1. β-Si<sub>3</sub>N<sub>4</sub>(0001) with F and NH coverages of 6.0 and 6.0 nm⁻², etch step (*N)2SiF2 + HF(g) + H2O(g) → (*N)SiF3 + *NH + H2O(g) (HF breaking the Si-N back bond, with H2O as the proton's relay; once the site has reacted with 1 HF; the site also has a dative bond to *NH2), simulation cell of 1.50 nm²: r2SCAN+rVV10 (remark: one edge is a state of the slab's back; other bonds change too) highest occupied level of the slab (after the step, with any gaseous product gone, relative to vacuum) -6.37 eV, lowest unoccupied level of the slab (after the step, with any gaseous product gone, relative to vacuum) -1.75 eV
2. α-cristobalite SiO<sub>2</sub>(101) surface with 4.9 single silanol groups/nm², reaction O-GeH3* + NH3 → O-GeH2(NH2)* + H2 (co-reactant's ligand exchange; following O-H* + Ge2H6 → O-GeH3* + GeH4; the grafted Ge is bonded to one O of the surface; GeH3 = germyl), in-plane supercell area of 1.63 nm²: r2SCAN+rVV10 highest occupied level of the slab (before the step, relative to vacuum) -7.93 eV, lowest unoccupied level of the slab (before the step, relative to vacuum) -1.46 eV, change in the cell's outward dipole (at the transition state, from the surface before the step) 0.29 e Å
3. amorphous InGaZnO<sub>4</sub> with a surface OH density of 6.9 nm⁻², reaction OH* + MeOH → OMe* + H2O (surface group's replacement), in-plane supercell area of 1.16 nm²: r2SCAN+rVV10 (remark: one patch of a glass that a learned potential made) highest occupied level of the slab (before the step, relative to vacuum) -5.86 eV, lowest unoccupied level of the slab (before the step, relative to vacuum) -3.99 eV, change in the cell's outward dipole (at the transition state, from the surface before the step) 0.08 e Å
4. monoclinic ZrO<sub>2</sub>(001) hydroxylated to 7.5 bridging OH/nm², reaction O-Ta(NMe2)4* + H2O → O-Ta(NMe2)3(OH)* + HNMe2 (co-reactant's ligand exchange; following O-H* + Ta(NMe2)5 → O-Ta(NMe2)4* + HNMe2; the grafted Ta is bonded to two O of the surface), in-plane supercell area of 1.07 nm²: r2SCAN+rVV10 highest occupied level of the slab (before the step, relative to vacuum) -4.69 eV, lowest unoccupied level of the slab (before the step, relative to vacuum) -2.04 eV
5. pristine (110) facet of GaP, reaction Zn(CH3)2(g) → ZnCH3* + CH3* (dissociative adsorption; ZnCH3 goes to the P atom and CH3 to the Ga atom) at two bonded surface atoms (bare Ga and bare P), in-plane supercell area of 1.25 nm²: r2SCAN+rVV10 (remark: its k-points omit Γ, so the gap may be too wide) highest occupied level of the slab (before the step, relative to vacuum) -5.79 eV, lowest unoccupied level of the slab (before the step, relative to vacuum) -3.92 eV
6. otherwise adsorbate-free AlN(10-10), reaction Al(CH3)2* → AlCH3* + CH3* (decomposition of an adsorbed fragment; the group's CH3 moves to a surface Al atom that is three or more bonds from its site, and its Al atom bonds to a surface N atom that is two bonds from its site) at two bonded surface atoms (Al-H and N-Al(CH3)2), in-plane supercell area of 1.23 nm²: r2SCAN+rVV10 (remark: its k-points omit Γ, so the gap may be too wide) highest occupied level of the slab (before the step, relative to vacuum) -6.14 eV, lowest unoccupied level of the slab (before the step, relative to vacuum) -2.72 eV
7. H/Si(001)-(2×1) surface subjected to −3.0% in-plane biaxial strain, neutral Al atom on Si's site, in-plane supercell area of 2.22 nm²: r2SCAN+rVV10 (remark: its k-points omit Γ, so the gap may be too wide) highest occupied level of the slab (with Al in the top atomic layer, relative to vacuum) -5.02 eV, lowest unoccupied level of the slab (with Al in the top atomic layer, relative to vacuum) -4.79 eV, highest occupied level of the slab (with Al in the third atomic layer (between the dimer rows), relative to vacuum) -4.93 eV
8. bare amorphous Al2O3, etch step *Al + *OH + HBr(g) → *Al-Br + H2O(g) (HBr turning OH into H2O; once the site has reacted with 1 HBr), at a site with one Al that starts bonded to O at 1.78, O at 1.78, O at 1.86, O at 1.89 and O at 1.90 Å, 1.11 nm² cell: r2SCAN+rVV10 (remark: one patch of a glass that a learned potential made) highest occupied level of the slab (before the step, relative to vacuum) -7.17 eV, lowest unoccupied level of the slab (before the step, relative to vacuum) -3.13 eV, change in the cell's outward dipole (at the transition state, from the surface before the step) -0.26 e Å
9. diamond(100)-(2×1) with 1 H per dimer carbon (2 per dimer), etch step (*C)2(*CH)CH + HF(g) → (*C)(*CH)CHF + *CH (HF breaking the C-C back bond), simulation cell of 1.01 nm²: r2SCAN+rVV10 (remark: its k-points omit Γ, so the gap may be too wide) highest occupied level of the slab (before the step, relative to vacuum) -4.66 eV, lowest unoccupied level of the slab (before the step, relative to vacuum) -0.30 eV
10. Si(100)-(2×1), with one F on each dimer atom, etch step (*Si)2(*SiF)SiF + CF3(g) → (*Si)(*SiF)SiF(CF3) + *Si• (CF3• breaking the Si-Si back bond), 1.18 nm² cell: r2SCAN+rVV10 (remark: its k-points omit Γ, so the gap may be too wide) highest occupied level of the slab (before the step, relative to vacuum) -6.77 eV, lowest unoccupied level of the slab (before the step, relative to vacuum) -5.34 eV
11. clean In<sub>0.5</sub>Ga<sub>0.5</sub>As(110) surface, etch step CH2F2(g) → CH2F (on 1 As) + F (on 1 Ga) (CH2F2 breaking its C-F bond), simulation cell of 1.46 nm²: r2SCAN+rVV10 (remark: its k-points omit Γ, so the gap may be too wide; the alloy is an ordered stand-in) highest occupied level of the slab (before the step, relative to vacuum) -5.39 eV, lowest unoccupied level of the slab (before the step, relative to vacuum) -3.75 eV
12. H/Ge(100)-(2×1) with H-Ge-Ge-H dimers, etch step (*Ge)2(*GeH)Ge(OH) + H2O(g) + H2O(g) → (*Ge)(*GeH)Ge(OH)2 + *GeH + H2O(g) (H2O breaking the Ge-Ge back bond, with a second H2O as the proton's relay), simulation cell of 1.28 nm²: r2SCAN+rVV10 (remark: its k-points omit Γ, so the gap may be too wide) highest occupied level of the slab (before the step, relative to vacuum) -4.93 eV, lowest unoccupied level of the slab (before the step, relative to vacuum) -3.55 eV, highest occupied level of the slab (after the step, with any gaseous product gone, relative to vacuum) -5.05 eV
13. clean AlAs(001) c(4×4)β, reaction P2(g) → P2* (adsorption of a growth species), in-plane supercell area of 1.28 nm²: r2SCAN+rVV10 (remark: a bond of the slab itself opens; its k-points omit Γ, so the gap may be too wide) highest occupied level of the slab (before adsorption, relative to vacuum) -5.33 eV, lowest unoccupied level of the slab (before adsorption, relative to vacuum) -4.15 eV, highest occupied level of the slab (with the molecule adsorbed, relative to vacuum) -5.41 eV, lowest unoccupied level of the slab (with the molecule adsorbed, relative to vacuum) -4.25 eV
14. clean InP(110), reaction Sb(CH3)3(g) → Sb(CH3)2* + CH3* (dissociative adsorption; Sb(CH3)2 goes to the P atom and CH3 to the In atom) at two bonded surface atoms (bare In and bare P), 1.47 nm² cell: r2SCAN+rVV10 (remark: its k-points omit Γ, so the gap may be too wide) highest occupied level of the slab (before the step, relative to vacuum) -5.61 eV, lowest unoccupied level of the slab (before the step, relative to vacuum) -3.66 eV
15. amorphous Si2N2O with 1.7 NH2, 3.4 OH and 3.4 NH per nm², etch step (*NH)(*O)SiF2 + HF(g) → (*NH)SiF3 + *OH (HF breaking the Si-O back bond; once the site has reacted with 1 HF), at the Si that starts bonded to F at 1.58, F at 1.60, O at 1.62 and N at 1.68 Å, whose 1.62 Å bond breaks, 1.18 nm² cell: r2SCAN+rVV10 (remark: one patch of a glass that a learned potential made; one site of one small amorphous model; the surface is metastable, as it has a lower form) highest occupied level of the slab (before the step, relative to vacuum) -5.51 eV, lowest unoccupied level of the slab (before the step, relative to vacuum) -1.11 eV
16. hydroxylated m-HfO<sub>2</sub>(-111) slab carrying 2.3 terminal OH and 2.3 bridging OH groups per square nanometre, reaction O-BCl2* + H2O → O-BCl(OH)* + HCl (co-reactant's ligand exchange; following O-H* + BCl3 → O-BCl2* + HCl; the grafted B is bonded to two O of the surface), in-plane supercell area of 1.31 nm²: r2SCAN+rVV10 (remark: the reference surface relaxed to a lower form) highest occupied level of the slab (before the step, relative to vacuum) -7.31 eV, lowest unoccupied level of the slab (before the step, relative to vacuum) -2.46 eV
17. H-terminated 4H-SiC(0001) (one H per surface Si atom), etch step (*C)3Si• + COF2(g) → (*C)3SiF + COF(g) (the dangling bond taking F from COF2), simulation cell of 0.98 nm²: r2SCAN+rVV10 (remark: on the hexagonally stacked one of this polytype's two terraces) highest occupied level of the slab (before the step, relative to vacuum) -5.37 eV, lowest unoccupied level of the slab (before the step, relative to vacuum) -3.63 eV, change in the cell's outward dipole (at the transition state, from the surface before the step) -0.24 e Å